Simulation summary

| Formula | Space group | System | Functional | Remark | Electron band mass [m_e] |
|---|---|---|---|---|---|
| Au1 Bi3 Na2 S8 Zr1 | #12 | - | DFT-r2SCAN | - | 0.25 |
| Na1 Nb1 Se2 | #187 | - | DFT-r2SCAN | - | 0.54 |
| Ga8 S3 Se5 | #156 | - | DFT (LDA) | - | 0.17 |
| KInSe2 | I-42d | - | DFT (LDA) | doubtful: it relaxed to a cell whose proportions differ from the given one's by over 8% | 0.22 |
| Ag1 Ba1 Na1 S4 Sn1 | #82 | - | DFT-PBEsol | - | 0.29 |
| C<sub>4</sub>H<sub>21</sub>NO<sub>6</sub> | #11 | under an applied pressure of 0.5 GPa | HSE06+D3(BJ) | - | 0.87 |
| Br6 Ge1 Mn2 | #163 | - | r²SCAN+rVV10 | doubtful | 4.74 |
| C<sub>4</sub>H<sub>8</sub>N<sub>10</sub>S<sub>8</sub> | #2 | - | rVV10 | doubtful | 1.83 |
| O8 P2 Sr1 Ti1 | #164 | - | DFT-r2SCAN | - | 1.20 |
| Br2 Pb2 S1 | #166 | - | BEEF-vdW | - | 0.35 |
| titanite-type CaGe2O5 | C2/c | at 4 GPa | DFT-PBEsol | - | 0.35 |
| In3Y4BN8 | P3m1 | at 10 GPa | DFT-PBEsol | - | 0.15 |
| Ba2 F2 Hg1 Se2 | #115 | - | DFT-r2SCAN | - | 0.32 |
| Hf1 Li4 Na4 O8 Ti1 | #2 | - | DFT-r2SCAN | doubtful | 2.28 |
| CaNbVO6 | Cm | +4.5% shear strain between [010] and [100] | DFT-r2SCAN | doubtful | 2.54 |
| Ba5 Se4 Te1 | #87 | - | TASK | doubtful | 0.42 |